Ni₂CoB [Pnma, no. 62] by r²SCAN -> mean atomic volume 9 Å^3/atom
Sr4PbAs4 [P-43n], (110) surface by r²SCAN+rVV10 -> VBM depth below vacuum 3.3 eV
W₃Sn₄FeCu₂₄S₃₂ [I4̄2m, no. 121] by r²SCAN -> bulk modulus K 80 GPa
1T-CrSe₂ by vdW-DF-cx -> sliding energy barrier 2.31 meV/Å², interlayer slip barrier (harder-to-shear interface if there are two) 2.31 meV/Å²
Cr7(PO4)6 [P-1] by HSE06 -> calculated bandgap 2.2 eV
Nb₂Ba₃O₇ [I4/mmm, no. 139] by r²SCAN+rVV10 -> Wulff shape elongation 1, degree of flatness of the equilibrium particle shape 1.846, fractional area of the dominant set of symmetry-equivalent faces on the Wulff polyhedron 47 %, weighted surface energy of the Wulff shape 1.04 J/m², formation energy ΔE_f for a 5 nm crystallite -3.003 eV atom⁻¹, particle sphericity from the Wulff construction 0.85
ZrPbO₃ [Amm2, no. 38], (010)-oriented surface by r²SCAN -> surface formation energy 1.2 J/m²
Ca2YSe3 [P-3m1] by r²SCAN+rVV10 -> net magnetization 0.0 Bohr magnetons per atom
HgCu₂GeSeS₃ [Cm, no. 8], (110)-oriented surface by r²SCAN+rVV10 (remark: about 0.3 eV more on a face of like energy; a learned potential puts a cut that couldn't be used 0.10 J/m² lower) -> electron affinity (semilocal DFT) 4.70 eV, semilocal IP 4.94 eV
PtLuP [Pnma, no. 62], (101)-oriented surface by r²SCAN -> work function Φ 2.9 eV
CoFeB₂ [Pmc2₁, no. 26] by r²SCAN -> ρ_calc 7.27 g/cm^3, decomposition energy (negative if stable) 41 meV/atom, cohesive energy E_c 5.66 eV atom⁻¹, N(E_F) 0.32 per eV per atom
CsScSe₂O₆ [Pnma, no. 62] by G0W0 from r²SCAN, before the exciton -> one-shot GW bandgap before subtracting the exciton binding energy 7.13 eV